According to r2SCAN meta-GGA, Ti3Mn2Pt in P4/mmm has a plasma energy (a) of 3.6 eV and a plasma energy (c) of 2.7 eV.
At the r2SCAN+U level, MnPtAsO6 in C2/c (calculated at 600 K) shows a lattice thermal conductivity (a) of 7.5 W/(m K), a lattice thermal conductivity (b) of 7.3 W/(m K) and a lattice thermal conductivity (c) of 2.8 W/(m K).
According to HSE06 + SOC, ordered CdTe0.75Se0.25 in Pmm2 has a undoped Seebeck coefficient (a, 600 K) of -518 μV/K, a undoped Seebeck coefficient (a, 900 K) of -353 μV/K, a undoped Seebeck coefficient (b, 600 K) of -823 μV/K, a undoped Seebeck coefficient (b, 900 K) of -544 μV/K, a undoped Seebeck coefficient (c, 600 K) of -725 μV/K and a undoped Seebeck coefficient (c, 900 K) of -472 μV/K.
At the r2SCAN meta-GGA level, Gd3InO6 in R-3 shows a mean on site force constant (Gd) of 239 N/m, a mean on site force constant (In) of 258 N/m and a mean on site force constant (O) of 155 N/m.
At the r2SCAN meta-GGA level, CaPtGeO6 in P-31c shows a vibrational free energy (50 K) of 70 meV/atom, a vibrational free energy (100 K) of 68 meV/atom, a vibrational free energy (200 K) of 60 meV/atom, a vibrational free energy (298 K) of 45 meV/atom, a vibrational free energy (600 K) of -37 meV/atom and a vibrational free energy (1000 K) of -201 meV/atom.
At the r2SCAN meta-GGA level, SrZrTeO6 in P312 shows a highest phonon frequency of 719 cm-1, a highest longitudinal phonon frequency at gamma of 719 cm-1, a mean phonon frequency of 364 cm-1, a Debye temperature of the mean phonon frequency of 698 K, a widest phonon gap of 69 cm-1 and a zero point energy of 67.7 meV/atom.
At the r2SCAN+U level, SrNiRuO6 in C2 shows a nearest neighbours (Ni–O) of 1.85 Å, a nearest neighbours (Ru–O) of 1.87 Å and a nearest neighbours (Sr–O) of 2.48 Å.
According to r2SCAN meta-GGA, LaPd5 in P6/mmm has a highest phonon frequency of 276 cm-1, a mean phonon frequency of 123 cm-1, a Debye temperature of the mean phonon frequency of 235 K, a widest phonon gap of 0 cm-1, a zero point energy of 22.8 meV/atom and an isochoric specific heat at 298 K of 0.215 J/(g K).